Calculated properties

We ran r2SCAN+U on the (111) Sr₂NiTeO₆ surface [No. 225] (half a layer of Ni termination above SrO₃) and found that its offset of occupied surface levels above the VB edge is 0.17 eV and its direction-averaged surface stress (tensile positive) is -0.8 N/m.
When the (100) LaAu₂(SO₄)₄ surface [No. 12] (2 O termination above 2 O) is calculated with r2SCAN, the offset of occupied surface levels above the VB edge is 0.46 eV and the direction-averaged surface stress (tensile positive) is -0.1 N/m.
When the (101) La₅CuTi₂O₇S₅ surface [No. 62] (S (out of LaS) termination above La (out of LaS) and OS) is calculated with r2SCAN, the offset of occupied surface levels above the VB edge is 0.14 eV, the depth of empty surface states below the conduction band minimum is 0.16 eV and the direction-averaged surface stress (tensile positive) is 1.3 N/m.
We ran r2SCAN on the (102̄) SrMgP₃O₂N₅ surface [No. 14] (PN termination above O) and found that its offset of occupied surface levels above the VB edge is 0.56 eV, its depth of empty surface states below the conduction band minimum is 1.26 eV and its direction-averaged surface stress (tensile positive) is 1.5 N/m.